{"compound": "Ga vacancy with added 3 H near the interface of SiO2 on the polar faces of GaN", "system": "3.3 Å deep in GaN, interface 1, Ga-face (0001) GaN/SiO2", "method": "HSE06 hybrid DFT", "remark": "one site in one model", "net spin moment (charge state 0) [μB]": 0.00}
{"compound": "uncovered GaAs (110) crystal face", "system": "etch step *AsH2 + *AsH → *As + AsH3(g) (AsH3 forming from AsH2 and a neighbouring AsH; once the site has reacted with 3 HF), A_cell = 1.35 nm²", "method": "r2SCAN+rVV10", "remark": "the reference surface relaxed to a lower form; the saddle covers only a later part of the step; charges from the smooth valence density", "Bader charge of the reacting Ga atom at the transition state [e]": 0.95, "Bader charge of the reacting H atom at the transition state [e]": 0.02}
{"compound": "CHCHCCHCH* → CHCHCCH* + CH* on Ir(100)", "method": "harmonic transition-state theory on rev-vdW-DF2", "remark": "this method missed its lab check on barriers", "log10 of the forward rate constant in s⁻¹ (200 °C)": -1.3, "log10 of the forward rate constant in s⁻¹ (300 °C)": 1.2, "log10 of the forward rate constant in s⁻¹ (400 °C)": 3.0, "log10 of the backward rate constant in s⁻¹ (300 °C, per site at unit coverages)": -1.0}
{"compound": "α-cristobalite SiO2(101) with 4.9 single silanols per nm²", "system": "reaction Sn-O-H* + GaMe3 → Sn-O-GaMe2* + CH4 (next cycle's ligand exchange; following O-H* + SnCl4 → O-SnCl3* + HCl and then O-SnCl3* + H2O → O-SnCl2(OH)* + HCl and then O-SnCl2(OH)* + H2O → O-SnCl(OH)2* + HCl and then O-SnCl(OH)2* + H2O → O-Sn(OH)3* + HCl; the grafted Sn is bonded to one O and one OH of the surface), 1.63 nm² cell", "method": "HSE06-D3(BJ)//r2SCAN+rVV10", "remark": "the starting surface has a lower form", "calculated gap of the thin slab with its surface states (before the step) [eV]": 6.18, "highest occupied level of the slab (before the step, relative to vacuum) [eV]": -8.82, "lowest unoccupied level of the slab (before the step, relative to vacuum) [eV]": -2.64, "calculated gap of the thin slab with its surface states (at the transition state) [eV]": 4.80, "calculated gap of the thin slab with its surface states (after the step, with any gaseous product gone) [eV]": 4.54, "highest occupied level of the slab (after the step, with any gaseous product gone, relative to vacuum) [eV]": -7.08}
{"compound": "thermal ALD cycle W(CO)6 / purge / N2H4 / purge for W on W(110)", "system": "doses: 10 Pa for 2 s then 100 Pa for 10 s, with 5 s purges", "method": "a mean-field microkinetic model on r2SCAN+rVV10//rev-vdW-DF2 (worse than guessing on published processes)", "remark": "this model missed its lab check; the model has no sink for the precursor's carbon, so any that stays limits growth; saturation is unsure, as dense layers rebuild the surface; no growth of W, with solid WC favoured; that may be false, as this functional puts deposition too far uphill", "net W growth per cycle (100 °C) [atoms/nm²]": 0.00, "net W growth per cycle (200 °C) [atoms/nm²]": 0.00}
{"compound": "amorphous SiO2 film on a β-Ga2O3(001) substrate", "system": "O atom (bonded to 2 Ga at 1.77 to 1.82 Å with an angle of 144°; 1.1 Å into the β-Ga2O3 from the interface) in a stack", "method": "PBEsol ΔSCF on HSE06 geometries", "remark": "atoms' shifts narrowly missed their lab check; one small model of the interface", "core-level O 1s binding-energy shift (relative to the mean line inside the β-Ga2O3) [eV]": -0.74, "initial-state part of the O 1s shift (relative to the mean line inside the β-Ga2O3) [eV]": -0.79, "final-state (screening) part of the O 1s shift (relative to the mean line inside the β-Ga2O3) [eV]": 0.05}
{"compound": "diamond (carbon)", "system": "point defect Zr_C, charge -1, spin 1/2, about D2d symmetry, nucleus: C with 4 C at 1.48 to 1.57 Å, 2.61 Å from the atom with the most spin, mean of 8 alike", "method": "r2SCAN on HSE06 geometries", "remark": "in a test radical the isotropic part was over 25% off the all-electron value", "isotropic ¹³C hyperfine coupling a [MHz]": 57.3, "axial ¹³C hyperfine coupling b (A∥ = a + 2b) [MHz]": 0.85}
{"compound": "a-TiSi2O6", "system": "one NO molecule, site of lowest insertion energy in one supercell, nearest atom of the unperturbed glass 2.92 Å from its center, tightest contact N–O 2.69 Å", "method": "PBE0-D3(BJ) on r2SCAN+rVV10 geometries", "remark": "not checked against measurements; a learned potential made the glass; the search can miss sites where the gas takes an electron or reacts", "solution energy (from the free gas, negative if bound) [eV]": -0.30}
{"compound": "amorphous oxide of In and Zn in the atomic ratio 1:5", "system": "O atom (bonded to 2 In and 3 Zn at 2.05 to 2.44 Å), defect-free, melt-quenched sample 5", "method": "r2SCAN meta-GGA", "remark": "such values missed their lab check; a learned potential made the glass", "quadrupole coupling C_Q of ¹⁷O [MHz]": -1.31, "field-gradient asymmetry η": 0.28}
{"compound": "the aqueous oxidation of the Si-Si bond of SiH(OH)-Si on an edge of a ten-atom cage cut from silicon and capped with H, as on a (100) face (a cluster model of silicon) by H2O2 with NH3", "system": "3 further explicit waters, etchant at 1 mol/L, its parts already together, multistep oxidation", "method": "LC-ωPBE-D3(BJ)/SMD//B3LYP-D4", "remark": "this method missed its lab check", "Gibbs energy barrier at 25 °C (largest rise from the reactants or any minimum reached first) [kJ/mol]": 60.6, "log10 of the Eyring rate per bond in s⁻¹ (25 °C, 1 mol/L of preassociated etchant)": 2.2}
{"compound": "amorphous oxide of In and Ga in the atomic ratio 2:1", "system": "In atom (with a share of the trapped electrons; neighbours O at 2.08, 2.11, 2.50 and 2.56 Å; nearest metal In at 2.97 Å; 1.64 Å from the defect) at an O vacancy (charge 0; the missing O was bonded to 4 In; nearest metals In at 1.6 Å, In at 2.2 Å, In at 2.2 Å, In at 2.6 Å and In at 3.6 Å)", "method": "r2SCAN meta-GGA", "remark": "a learned potential made the glass", "gain of s electrons in the atom's sphere (relative to the same atom without the defect)": 0.16}
{"compound": "Ge(100)-(2×1), with one SH and one H on each dimer, and every SH on the same side of the row", "system": "reaction S-H* + InMe3 → S-InMe2* + CH4 (first ligand exchange), 1.28 nm² cell", "method": "r2SCAN+rVV10", "remark": "not checked against measurements", "adsorption energy before reaction (negative if bound) [eV]": -0.74, "reaction energy (from the separated reactants to the separated products) [eV]": -2.17, "reaction energy (from the separated reactants to the adsorbed products, before desorption) [eV]": -2.33, "desorption energy of the gaseous product [eV]": 0.16}
{"compound": "single tungsten adatom on Cu(100) whose surface layer is a quarter Zn", "method": "transition-state theory on RPBE with r2SCAN+rVV10's prefactor", "remark": "not checked against measurements; the adatom is metastable, as it's lower once it enters or rearranges the surface; functionals disagree on its spin; the added element's arrangement is assumed", "rate per path of hopping in the easiest direction (25 °C) [s⁻¹]": 0.84, "rate per path of hopping in the easiest direction (100 °C) [s⁻¹]": 270, "rate per path of hopping in the easiest direction (250 °C) [s⁻¹]": 190000, "rate per path of hopping in the easiest direction (400 °C) [s⁻¹]": 7.4e+06}
{"compound": "reaction Ni(iPr-amd)2(g) + 4 SiH3Cl(g) → NiSi2(s) + 2 CH3CH(CH3)NCHCH3(g) + 2 SiCl2(g) + 2 CH3CN(g) + C2H2(g) + 8 H2(g)", "system": "iPr-amd: N,N'-diisopropylacetamidinate", "method": "r2SCAN+rVV10//rev-vdW-DF2", "remark": "this method missed its lab check, putting depositions too far uphill", "electronic reaction energy [eV]": 7.89, "reaction free energy with each gas at 1 bar (200 °C) [eV]": -0.02, "reaction free energy with each gas at 1 bar (300 °C) [eV]": -1.43, "reaction free energy with each gas at 1 bar (400 °C) [eV]": -2.85}
{"compound": "Mn at the coincidence interface of Cu(111) with two sheets of 2H-MoS2", "system": "interfacial solute density of one atom per 1.04 nm², 19:12 surface cells in coincidence at 6.6°, MoS2 side strained by -0.2% and -0.2%", "method": "rev-vdW-DF2", "remark": "not checked against measurements; an idealized interface, with no sites tried inside the MoS2", "segregation energy from a substitutional site in bulk Cu (negative if bound) (most stable site) [eV]": -0.05}
{"compound": "rutile GeO2", "space_group": "P42/mnm", "system": "Pd on Ge's site, charge -1, spin 1/2, about C2h symmetry, nucleus: Ge with 6 O at 1.80 to 1.92 Å, 3.47 Å from the atom with the most spin, mean of 4 alike", "method": "DD-PBE0 on HSE06 geometries", "quadrupole coupling eQVzz/h of ⁷³Ge [MHz]": 36.6, "net spin on the atom (in its Voronoi cell) [electrons]": 0.003}
{"compound": "zinc blende GaN co-doped with 4.17% Li and 4.17% Ta on the cation sites", "system": "σ = 0, single SQS configuration, Ga44Li2Ta2N48", "method": "DFT (PBEsol)", "remark": "not checked against measurements", "lattice constant a [Å]": 4.516}
{"compound": "amorphous Al2O3 with 7.2 OH per nm²", "system": "N atom (bonded to C and Ta; accepting an H bond from O) of intact adsorbed Ta(NtBu)(NEt2)3, coverage 0.45 per nm²", "method": "r2SCAN+rVV10", "remark": "one small patch, and a learned potential made the glass; the surface is metastable, as it has a lower form; at best metastable, as a reacted form is lower", "bond length N-C [Å]": 1.46, "bond length N-Ta [Å]": 1.84, "hydrogen-bond length from H to its acceptor (accepted from O) [Å]": 1.61, "height above the adsorbate-free surface's top heavy atom [Å]": 1.8}
{"compound": "clean monoclinic ZrO2(-111) surface", "system": "reaction Zr(tfac)4* + 4 H* (on O) → Zr vacancy holding 4 H + Zr(tfac)4(g) (tfac = trifluoroacetylacetonate) at a top Zr atom (originally bonded to 6 O), 1.33 nm² slab cell", "method": "r2SCAN+rVV10", "remark": "not checked against measurements; a state may be metastable; crowded by its periodic images", "desorption energy of the etch product [eV]": 4.32}
{"compound": "transition state of the gas-phase oxidative addition Ir(C2H4)(acac) + CH3OH → IrH(C2H4)(CH3O)(acac)", "system": "singlet path; acac: acetylacetonate", "method": "ωB97X-D3(BJ)", "O-H distance (breaking bond) [Å]": 1.40, "O-H Mayer bond order (breaking bond)": 0.30, "Ir-O distance (forming bond) [Å]": 2.07, "Ir-O Mayer bond order (forming bond)": 0.58, "Ir-H distance (forming bond) [Å]": 1.59, "Ir-H Mayer bond order (forming bond)": 0.70}
{"compound": "amorphous In-Zn oxide (In:Zn = 1:2)", "system": "In atom (bonded to 5 O; 3.26 Å from the defect) at an O vacancy holding one H (charge +1; as H on metal; the missing O was bonded to 1 In and 3 Zn; nearest metals Zn at 1.7 Å, In at 1.9 Å, Zn at 2.2 Å, Zn at 2.7 Å and In at 3.3 Å)", "method": "r2SCAN meta-GGA", "remark": "such values missed their lab check, which had only other elements; a learned potential made the glass", "quadrupole coupling C_Q of ¹¹⁵In [MHz]": 275, "field-gradient asymmetry η": 0.81}
{"compound": "second intermediate in the aqueous cleavage of the Si-Si bond of SiH2(NH2)-SiH3 (a cluster model of silicon-rich nitride) by OH⁻", "system": "3 further explicit waters, etchant at 1 mol/L, associative path; at this point: with the bond broken and a new group on the center", "method": "B3LYP-D4/C-PCM", "Si-Si distance (bond to the leaving group) [Å]": 4.227, "Si-O distance (new bond) [Å]": 1.648, "angle between the new bond and the bond to the leaving group [degrees]": 44}
{"compound": "single Pb adatom on monolayer WS2", "method": "DFT (PBEsol)", "remark": "the same calculation in r2SCAN+rVV10 missed its lab check on metal adatoms", "adsorption energy from the free atom (negative if bound) [eV]": -0.954}
{"compound": "an O vacancy with 2 N in place of 2 O beside it near the interface of amorphous Al2O3 on amorphous InGaZnO4", "system": "5.1 Å into the amorphous Al2O3 from interface 1", "method": "HSE06 hybrid DFT", "remark": "one site in one model; the defect moves or rebonds away from this site; this method missed its lab check", "isotropic N-14 hyperfine coupling of the atom with the most spin (charge state +5) [MHz]": 37.6}
{"compound": "bare (110)-oriented RuAl surface", "system": "ordered monolayer of the carboxylic acid C9H18O2 (R-COOH → RCOO* + ½ H2, R = octyl)", "method": "rev-vdW-DF2", "remark": "this kind of calculation missed its lab check; r2SCAN+rVV10's magnetism here may be an artefact", "packing density with the lowest energy per molecule (out of 3.19, 3.99 and 5.32) [molecules/nm²]": 5.32}
{"compound": "amorphous indium gallium zinc oxide with an atomic ratio of In:Ga:Zn = 1:1:4", "system": "Zn atom (bonded to 4 O; 2.45 Å from the defect) at interstitial H (charge +1; as a hydroxyl; nearest metals Zn at 2.4 Å, Zn at 2.4 Å, Zn at 2.4 Å, Zn at 2.6 Å and In at 2.7 Å)", "method": "LAK on r2SCAN geometries", "remark": "such values missed their lab check; a learned potential made the glass; includes a lasting rearrangement of the glass", "quadrupole coupling C_Q of ⁶⁷Zn [MHz]": 16.7}
{"compound": "Cl on O's site in amorphous In-Ga oxide (In:Ga = 3:1)", "system": "charge +1, as a chloride ion, with Cl bonded to Ga at 2.46 Å, In at 2.51 Å, Ga at 2.59 Å, In at 2.70 Å", "method": "r2SCAN meta-GGA", "remark": "a learned potential made the glass", "highest harmonic wavenumber of the defect's atoms, with the host held [cm-1]": 288, "Bader charge of that Cl [e]": -0.65}
{"compound": "bare r-TiO2(110) (rutile phase)", "system": "O atom (in C5H7O2; bonded to C, and to Ti of the surface; one of 2 alike) of reacted acetylacetone (enol) (split into C5H7O2 (on Ti) and H (on O)), 0.87 nm⁻² coverage", "method": "r2SCAN ΔSCF on r2SCAN+rVV10 geometries", "remark": "other products may be lower", "core-level O 1s binding energy (from the vacuum level of the adsorbate-free surface, calibrated to one measured line) [eV]": 537.46, "core-level O 1s binding-energy shift (relative to the substrate's own line) [eV]": 1.40, "initial-state part of the O 1s shift (relative to the substrate's own line) [eV]": 0.45, "final-state (screening) part of the O 1s shift (relative to the substrate's own line) [eV]": 0.95}
{"compound": "substitutional Nb at a lattice site 3.4 Å below the ferromagnetic Ni(100) surface", "method": "BEEF-vdW on rescaled rev-vdW-DF2 geometries", "remark": "the same calculation in rev-vdW-DF2 missed its lab check on pure metals", "substitution energy (Nb taken from solid Nb, Ni returned to ferromagnetic solid Ni) [eV]": -0.68, "segregation energy (from the like site 5.2 Å deep, negative if this site is favored) [eV]": 0.01}
{"compound": "4H-silicon carbide", "system": "nearest-neighbor F_i–Mg_Si pair, 4H polytype, charge +1, spin 1, on the quasi-cubic site of Si, about Cs symmetry, nucleus: C with 3 Si at 1.83 to 1.85 Å and 1 Mg at 2.03 Å, 3.59 Å from the atom with the most spin", "method": "HSE06 hybrid DFT", "principal ¹³C hyperfine value (smallest in size) [MHz]": 0.33, "principal ¹³C hyperfine value (middle in size) [MHz]": -0.56, "principal ¹³C hyperfine value (largest in size) [MHz]": 30.8, "core-polarization part of the isotropic ¹³C hyperfine coupling [MHz]": -12.3}
{"compound": "bixbyite indium oxide", "space_group": "Ia-3", "system": "nearest-neighbor V_In–Mg_In pair, most stable geometry for each charge state", "method": "HSE06 hybrid DFT", "remark": "the pair may not be bound; the supercell may bias an open shell's anisotropy; not checked against measurements", "lowest principal value of the elastic dipole (positive if it expands the crystal) (charge -3, Fermi level at the valence band top) [eV]": 3.8, "middle principal value of the elastic dipole (positive if it expands the crystal) (charge -3, Fermi level at the valence band top) [eV]": 4.6, "highest principal value of the elastic dipole (positive if it expands the crystal) (charge -3, Fermi level at the valence band top) [eV]": 9.1}
{"compound": "an O vacancy near the interface of Al2O3 on Ga-terminated GaAs(001)", "system": "5.9 Å into the amorphous Al2O3 from interface 2, the lower cation-terminated (001) face of GaAs against Al2O3, at a site bonded to 3 Al", "method": "TASK", "remark": "one site in one model; a metastable level in HSE06; the same calculation in HSE06 missed its lab check", "transition level above valence band of GaAs (+1/0) [eV]": 0.57}